According to DFT-LDA, MgBeHg4S6 (space group Cm) (remark: doubtful: it includes the strain energy of another functional's geometry) has a ΔE_mix vs. Cmc21 MgHg2S3 and Cmc21 BeHg2S3 of 6.085 meV per atom.
According to HISS+SOC, a (100)-oriented surface of orthorhombic YCoSn (space group Pnma, no. 62) (d_slab = 3.6 Å) has a computed smallest direct gap of 0.716 eV.
At the rVV10 level, a nanosheet of orthorhombic Bi2Sb2S3Se3 (space group Pmc21, no. 26) (1L) shows a hole eff. mass (directional harmonic avg.) of 1.124 m_0.
At the MACE-MPA-0 (machine-learned potential) level, orthorhombic YCuSnS3 (space group Ama2, no. 40) shows a bulk elastic modulus of 36 GPa.